{"compound": "hexagonal UPd2Ga3", "space_group": "P6/mmm", "method": "HISS", "remark": "not the ground state", "calculated band gap [eV]": 0.00}
{"compound": "trigonal TiRu2MoN4", "space_group": "P-3m1", "method": "PBEsol+DMFT", "calculated band gap [eV]": 0.00}
{"compound": "trigonal In2AlN3", "space_group": "P3m1", "method": "r2SCAN0", "calculated band gap [eV]": 2.34}
{"compound": "tetragonal Ca2TcO4", "space_group": "I4/mmm", "method": "DFT-PBEsol", "calculated band gap [eV]": 0.00}